Computed values

Compound & Space group & Method & Remark & m$_e$* [m₀] \\
\hline
orthorhombic Rb$_2$NaAgTiSe$_4$ & C222 & DFT (PBEsol) & - & 1.19 \\
monoclinic Cs$_2$RbBr$_3$F$_6$ & C2/m & r2SCAN meta-GGA & - & 1.21 \\
tetragonal Cu$_2$GaBS$_4$ & I-4 & DFT (PBEsol) & doubtful & 0.27 \\
monoclinic Mg$_2$MnI$_6$ & C2/m & DFT-LDA & doubtful & 1.26 \\
cubic Fr$_2$KYCl$_6$ & Fm-3m & r2SCAN+SOC & - & 0.86 \\
HRhS2 & Pmn21 & r2SCAN+rVV10 & - & 0.34 \\
CdZn4S5 & R3m & TPSS & - & 0.18 \\
monoclinic MgGeSbAsO$_8$ & Cm & optB88-vdW & - & 0.32 \\
tetragonal ordered Ba$_{0.5}$Ca$_{0.5}$InAlTe$_4$ & P422 & r2SCAN+D4 & - & 0.24 \\
monoclinic ordered Hf$_{0.5}$Zr$_{0.5}$Br$_4$ & P2 & DFT-LDA & - & 1.74 \\
trigonal BeCd$_2$Hg$_3$Te$_6$ & P3m1 & TASK & - & 0.07 \\
trigonal KScSSe & P3m1 & r2SCAN meta-GGA & doubtful & 1.13 \\
trigonal SrCa$_2$Se$_3$ & P-3m1 & PBEsol+SOC & - & 0.39 \\
monoclinic LuTaSe$_4$ & P2/c & HSE03 & doubtful & 1.13 \\
orthorhombic BaPbLu$_4$O$_8$ & Amm2 & r2SCAN meta-GGA & - & 0.71 \\
cubic LiScNiSi & F-43m & HSE06 hybrid DFT & - & 0.63 \\
monoclinic ordered P$_2$Se$_{0.25}$S$_{0.75}$ & Cm & vdW-DF3-opt2 & - & 0.36 \\
monoclinic MgAgGaTe$_3$ & Cm & r2SCAN meta-GGA & - & 0.13 \\
monoclinic ordered ZnSe$_{0.5}$S$_{0.25}$Te$_{0.25}$ & Cm & DFT (PBEsol) & - & 0.11 \\
monoclinic ordered LaAlSe$_{0.5}$S$_{1.5}$ & Pm & DFT (PBEsol) & - & 0.40 \\
RbKMg2As2 & P4mm & DFT (PBEsol) & - & 0.13 \\
trigonal Mg$_2$CdZn$_3$Te$_6$ & P3m1 & optB86b-vdW & - & 0.10 \\
orthorhombic ordered Al$_{0.25}$In$_{0.75}$O & Amm2 & PBEsol+D3(BJ)-ATM & - & 0.20 \\
cubic Fr$_2$NaInF$_6$ & Fm-3m & r2SCAN+D4+SOC & - & 0.47 \\